Simulation summary

r2SCAN gives Mg4In in I4/m a shear modulus of 21 GPa and a Young's modulus of elasticity of 55 GPa. r2SCAN gives SrPbLa2Ni2Ru2O12 in P1, triclinic a shear modulus of 67 GPa and a Young's modulus of elasticity of 177 GPa.